We ran HSE06 hybrid DFT on In3BiTa4O16 in P1, #1 and found that its shear modulus (Hill average) is 66.91 GPa, its Young's modulus (Hill average) is 176.6 GPa, its highest zone-centre vibration of the computed cell is 878.1 cm⁻¹, its Poisson's ratio (Hill average) is 0.320, its longitudinal speed of sound in a polycrystal is 5.447 km/s and its transverse speed of sound in a polycrystal is 2.804 km/s. We ran r2SCAN meta-GGA on LaPtAs in I41md, #109 and found that its volume is 22.7 Å³ per atom. When L12 ZnPt3 (lattice parameters set to CoPt3 values) is calculated with DFT-LDA, the theoretical band gap is 0.00 eV. We ran GGA-PBEsol on La2Cu2GeSi in P4mm, #99 and found that its bulk modulus is 66 GPa. When Ta2PtGa3 in R-3m, #166 (lattice parameters set to Ta2PtCu3 values) is calculated with HSE06 hybrid DFT, the theoretical band gap is 0.00 eV. When La2Cu2Al5Ga in Amm2, #38 is calculated with GGA-PBEsol, the density of states within about 0.4 eV of the Fermi level is 0.314 states/eV per atom, the shear modulus (Hill average) is 58.25 GPa, the Young's modulus (Hill average) is 143.4 GPa, the highest zone-centre vibration of the computed cell is 339.9 cm⁻¹, the energy of mixing from LaCuGa3 and LaCuAl3 in the I4mm structure is -20.37 meV/atom and the Poisson's ratio (Hill average) is 0.231. We ran HSE06 hybrid DFT on Pb3SnO in Pm-3m and found that its volume is 25.5 Å³ per atom. When CdGaAsS in R3m, #160 is calculated with GGA-PBEsol, the lowest optical phonon at the zone centre (negative if imaginary) is 49.81 cm⁻¹. We ran B1WC on AgSbSe in Pnma (remark: doubtful: the gap is so narrow that the bands may be crossed or inverted) and found that its theoretical band gap is 0.14 eV. When CdBiS2I in C2/m, #12 is calculated with PET-OMat-S (machine-learned potential), the bulk modulus is 25 GPa. When In2Al5As6Sb in R3m, #160 (ε_biax = -2.25% in the (0001) plane, all other strains zero) is calculated with r2SCAN meta-GGA, the lowest optical phonon at the zone centre (negative if imaginary) is 26.52 cm⁻¹. When ordered Sr0.25Ca0.75S in Cmmm, #65 is calculated with M06, the theoretical smallest direct gap is 4.362 eV. We ran AFQMC on LiC2S2 in C2/m, #12 and found that its cohesive energy is 4.660 eV/atom. We ran HSE06 hybrid DFT on CuAu-ordered copper indium telluride (remark: doubtful: it includes the strain energy of another functional's geometry) and found that its energy relative to the I-42d structure is 1.88 meV/atom. When BaHCl2 in P2/m is calculated with PET-OMat-S (machine-learned potential), the volume is 25.8 Å³ per atom. When PMCA CZTS (biaxially strained by -1.2% in the (001) plane) is calculated with HSE06 hybrid DFT, the theoretical band gap is 1.17 eV. When Pb3Zn2Se5 in R3m (+2% biaxial strain in the (0001) plane, other dimensions held) is calculated with DD-RSH-CAM, the theoretical smallest direct gap is 1.432 eV. When MgCd3HgSeTe4 in Cm, #8 is calculated with r2SCAN meta-GGA, the hole mass (harmonic mean over directions) is 0.222 m_e, the highest zone-centre vibration of the computed cell is 254.4 cm⁻¹ and the energy of mixing from Cd4HgSeTe4 and Mg4HgSeTe4 in the Imm2 structure is 5.624 meV/atom. When ordered Sn0.75Ge0.25Se in Pm, #6 (-0.75% axial strain in the [010] direction) is calculated with r2SCAN meta-GGA, the theoretical band gap is 0.75 eV. When Ni2AuAl in P4/mmm, #123 is calculated with OFR2, the mean Fermi velocity is 2.442 10⁵ m/s. We ran HSE06 hybrid DFT on Ca2ThTeS3 in Amm2, #38 and found that its theoretical band gap is 2.28 eV. When In2Ga4P3Sb3 in P3m1 is calculated with TPSS (remark: doubtful: it includes the strain energy of another functional's geometry), the formation energy is -0.17 eV per atom. When HfCu3 in Pm-3m, #221 is calculated with SevenNet-0 (machine-learned potential), the lowest optical phonon at the zone centre (negative if imaginary) is 69.11 cm⁻¹. When Fe3CoMn2 in P4/mmm, #123 (at a pressure of 2.5 GPa) is calculated with MEAM (force field), the lowest optical phonon at the zone centre (negative if imaginary) is 76.12 cm⁻¹.